{"compound": "Ca6MgCu22 intermetallic", "space_group": "Fm-3m", "method": "BEEF-vdW", "volume [Å³/atom]": 16.9}